Simulation summary

r2SCAN+U+rVV10 predicts that monoclinic Br6 K1 Mn2 Tl1 (C2/c, monoclinic) has a mean Bader charge (K) of 0.85 e, a mean Bader charge (Tl) of 0.68 e, a mean Bader charge (Mn) of 1.32 e and a mean Bader charge (Br) of -0.70 e. r2SCAN+SOC gives tetragonal F7 Ge1 Rb3 (P4/mbm, tetragonal) a valence spin splitting of 0.00 meV, a valence spin splitting coefficient α of 0.00 eV Å, a conduction spin splitting of 0.00 meV and a conduction spin splitting coefficient α of 0.00 eV Å. r2SCAN predicts that tetragonal Ga5 Sr1 (I4/mmm, tetragonal) has a states at the Fermi level of 0.27 per eV per atom. r2SCAN predicts that orthorhombic Au3 Pd1 Sr4 (Pmm2, orthorhombic) has a states at Fermi level with spin-orbit coupling of 0.52 per eV per atom.